When MnSn2F6 (space group C2/c) is calculated with r²SCAN+U, the mass density is 3.28 g/cc and the formation energy ΔE$_{cp}$ relative to the most competing phases is 44 meV atom⁻¹.

When Ta2Nb3Si3B (space group Cmcm) is calculated with DFT-PBE, the mass density is 9.16 g/cc, the formation energy ΔE$_{cp}$ relative to the most competing phases is 6 meV atom⁻¹, the crystal binding energy relative to isolated atoms is 7.04 eV per atom and the density of states at the Fermi energy is 0.48 per eV per atom.

In the lab, CrO(OH) (bracewellite, Pnma) shows a density of 4.286 g/cm³ (calculated from X-ray cell). When CrO(OH) (space group R3m) is calculated with r²SCAN+U, the mass density is 4.06 g/cc.

When rhombohedral B$_{2}$Ce$_{2}$Ir$_{5}$ (space group R$\bar{3}$m) is calculated with DFT-PBE, the mass density is 15.13 g/cc, the formation energy ΔE$_{cp}$ relative to the most competing phases is -42 meV atom⁻¹, the crystal binding energy relative to isolated atoms is 7.18 eV per atom and the density of states at the Fermi energy is 0.83 per eV per atom.

Experiment gives Cl2Mn (C19, R-3m) a density of 2.977 g/cm³. When tetragonal Cl$_{2}$Mn (space group P4$_{2}$/nmc) is calculated with r²SCAN+U, the mass density is 2.56 g/cc.

We ran DFT-r2SCAN on tetragonal C$_{3}$NiU$_{2}$ (space group P4/nmm) and found that its mass density is 12.41 g/cc, its formation energy ΔE$_{cp}$ relative to the most competing phases is 54 meV atom⁻¹, its crystal binding energy relative to isolated atoms is 6.61 eV per atom and its density of states at the Fermi energy is 0.62 per eV per atom.

We ran DFT-r2SCAN on trigonal CsMo$_{2}$O$_{8}$Y (space group P$\bar{3}$m1) and found that its mass density is 3.51 g/cc, its formation energy ΔE$_{cp}$ relative to the most competing phases is 20 meV atom⁻¹ and its crystal binding energy relative to isolated atoms is 5.86 eV per atom.

When cubic Ba$_{2}$CuO$_{6}$Sb (space group Fm$\bar{3}$m) is calculated with DFT-r2SCAN, the mass density is 7.01 g/cc and the crystal binding energy relative to isolated atoms is 4.76 eV per atom.

When monoclinic CsLiO$_{3}$Pb (space group P2$_{1}$/m) is calculated with r²SCAN+rVV10, the mass density is 6.55 g/cc, the formation energy ΔE$_{cp}$ relative to the most competing phases is 7 meV atom⁻¹ and the crystal binding energy relative to isolated atoms is 3.86 eV per atom.

We ran DFT-r2SCAN on hexagonal BCo$_{4}$P (space group P$\bar{6}$) and found that its mass density is 7.95 g/cc, its formation energy ΔE$_{cp}$ relative to the most competing phases is 98 meV atom⁻¹, its crystal binding energy relative to isolated atoms is 4.97 eV per atom and its density of states at the Fermi energy is 0.19 per eV per atom.

When hexagonal AlCuGd (space group P$\bar{6}$2m) is calculated with DFT-r2SCAN, the mass density is 7.11 g/cc, the formation energy ΔE$_{cp}$ relative to the most competing phases is -39 meV atom⁻¹, the crystal binding energy relative to isolated atoms is 4.28 eV per atom and the density of states at the Fermi energy is 0.51 per eV per atom.

We ran DFT-r2SCAN on tetragonal Ge$_{2}$Ir$_{2}$Sm (space group P4/nmm) and found that its mass density is 12.51 g/cc, its formation energy ΔE$_{cp}$ relative to the most competing phases is -51 meV atom⁻¹ and its density of states at the Fermi energy is 0.47 per eV per atom.